DFT results

| crystal | symmetry | case | experimental value | method | remark | surface energy per unit area [J m⁻²] |
|---|---|---|---|---|---|---|
| Ga2Ca(10-10) slab | P63/mmc, no. 194 | film thickness 7.7 Å | - | r²SCAN | - | 1.48 |
| wurtzite CuI(10-10) slab | - | film thickness 3.6 Å | - | PW91 | - | 0.15 |
| Ga3AsN2 | Cmc21 | (010) surface, 8.9 Å film | - | PBEsol | - | 1.06 |
| B4N3P | Cm | (010) surface, 6.8 Å film | - | PBE | - | 0.97 |
| B2 OsZr(110) slab | - | film thickness 13.9 Å | - | WC | doubtful: it includes the strain energy of another functional's geometry | 2.56 |
| FeSi-type BeAu(001) slab | - | film thickness 4.7 Å | - | PET-OMAD-S (machine-learned potential) | - | 1.21 |
| Ga3InP2As2(010) slab | Cm, no. 8 | film thickness 10.0 Å | - | SevenNet-l3i5 (machine-learned potential) | - | 0.58 |
| Ti2CN(11-20) slab | R-3m, no. 166 | film thickness 6.0 Å | - | LDA | - | 3.73 |
| In3As2Sb(11-20) slab | P3m1, no. 156 | film thickness 4.4 Å | - | SevenNet-l3i5+D3(BJ) (machine-learned potential) | - | 0.49 |
| half-Heusler BiCuMg(110) slab | F-43m, no. 216 | film thickness 11.2 Å | - | PBE+D3(BJ) | doubtful: it includes the strain energy of another functional's geometry | 0.96 |
| rock-salt ZrN(001) slab | - | film thickness 13.7 Å | - | PBE | doubtful: it includes the strain energy of another functional's geometry | 1.30 |
| TiZrSi4(110) slab | C2/m, no. 12 | film thickness 7.0 Å | - | PBE | doubtful: it includes the strain energy of another functional's geometry | 1.87 |
| Ni2PtCoSi4(100) slab | P21/m, no. 11 | film thickness 7.7 Å | - | PBE | - | 1.66 |
| GaLiTe2(11-20) slab | R3m, no. 160 | film thickness 4.3 Å | - | PBEsol | - | 0.19 |
| L1₂-ordered Pt3Ag(111) slab | - | film thickness 9.1 Å | - | PET-MAD-S 1.6 (machine-learned potential) | - | 1.40 |
| In3P2As(11-20) slab | P3m1, no. 156 | film thickness 8.5 Å | - | PBE+D3(BJ) | doubtful: it includes the strain energy of another functional's geometry | 0.76 |
| rutile ZnF2(110) slab | - | film thickness 10.0 Å | - | PBEsol | - | 0.49 |
| Pd6Ge2Si(10-10) slab | P-62m, no. 189 | film thickness 5.8 Å | - | MACE-MPA-0 (machine-learned potential) | - | 1.25 |
| Li3Bi | P63/mmc | (0001) surface, 17.0 Å film | - | RPBE | doubtful: it includes the strain energy of another functional's geometry | 0.27 |
| pyrite-type PtBi2 | Pa-3 | (001) surface, 6.7 Å film | - | SevenNet-0 (machine-learned potential) | - | 0.42 |
| InTi2N3(10-10) slab | P-3m1, no. 164 | film thickness 10.6 Å | - | MACE-MPA-0 (machine-learned potential) | - | 1.12 |
| PtCo(001) slab | P2/m, no. 10 | film thickness 19.4 Å | - | PBEsol | - | 2.09 |
| PdPtSi2(100) slab | Pmn21, no. 31 | film thickness 7.1 Å | - | PET-MAD-S 1.6 (machine-learned potential) | - | 1.54 |
| Al2Ga4Sb3As3(010) slab | Cm, no. 8 | film thickness 6.3 Å | - | PBEsol | - | 0.65 |
| Ga3As2Sb(010) slab | Imm2, no. 44 | film thickness 18.5 Å | - | revPBE | doubtful: it includes the strain energy of another functional's geometry | 0.50 |
| wurtzite GaP(10-10) slab | P63mc, no. 186 | film thickness 6.7 Å | GaP (F-43m): surface energy 2 J/m² (single crystal, (111) face, indentation bend fracture) | PBE+D3(BJ) | doubtful: it includes the strain energy of another functional's geometry | 0.87 |
| WZrC(11-20) slab | P3m1, no. 156 | film thickness 7.8 Å | - | PBEsol | - | 2.88 |
| alpha-PbO2-type SnO2(010) slab | Pbcn, no. 60 | film thickness 5.8 Å | - | revPBE+D3(BJ) | doubtful: it includes the strain energy of another functional's geometry | 1.66 |
| SnGeO4 | P-421m | (001) surface, 18.3 Å film | - | MACE-MPA-0 (machine-learned potential) | - | 2.08 |
| Ir5Ru(100) slab | C2/m, no. 12 | film thickness 4.4 Å | - | LDA | - | 2.90 |
| AlNaGe(100) slab | P4/nmm, no. 129 | film thickness 12.4 Å | - | MS2 | doubtful: it includes the strain energy of another functional's geometry | 0.61 |
| SnNb3(111) slab | Pm-3m, no. 221 | film thickness 7.2 Å | - | PET-OMat-S (machine-learned potential) | - | 1.57 |